With rev-vdW-DF2, we obtain for a neutral Te vacancy (site 1 of 3) in Mo2SeTe3 (space group P3m1) (24-atom cell) a mean outward shift of the defect site's first shell of neighbours of -0.095 Å and a largest shift of a host atom of 0.121 Å.

Calculations on the (001) face of orthorhombic Cu₂MnSn (space group #63) (6.5-Å-thick slab) with DFT-PBEsol yield a mean distance to the nearest neighbour of 2.627 Å, a distance between the film's outermost nuclei of 4.710 Å and a shortest distance between two atoms of 2.565 Å.